Computed values

Formula & Case & Method & Result \\
\hline
O/Al(111) at a coverage of 14.5 atoms/nm² & recoil ejection of Al from the surface, kick along the outward normal to the Al atom, which has 9 Al-Al and 3 Al-O bonds to the surface and lies 0.72 Å below the highest atom, 0.83 nm² cell at 0 K, one trajectory after a recoil of 10.19 eV & r2SCAN molecular dynamics & perpendicular kinetic energy E⊥ of Al at 53.35 fs 2.62 eV; perpendicular kinetic energy E⊥ of Al at 64.4 fs 1.88 eV; perpendicular kinetic energy E⊥ of Al at 81 fs 0.98 eV; perpendicular kinetic energy E⊥ of Al at 102 fs 0.73 eV \\
bare (0001) surface of α-Al2O3 & recoil ejection of Al from the surface, kick 50° from the outward normal at a random open azimuth to the Al atom, which has 3 Al-O bonds to the surface and is outermost, 1.37 nm² cell at 0 K, one trajectory after a recoil of 24.06 eV & r2SCAN molecular dynamics & perpendicular kinetic energy E⊥ of Al at 6.42 fs 10.14 eV; perpendicular kinetic energy E⊥ of Al at 11.98 fs 9.54 eV; perpendicular kinetic energy E⊥ of Al at 18.84 fs 6.81 eV; perpendicular kinetic energy E⊥ of Al at 26.41 fs 5.22 eV; perpendicular kinetic energy E⊥ of Al at 35.58 fs 3.84 eV; perpendicular kinetic energy E⊥ of Al at 45.47 fs 2.82 eV \\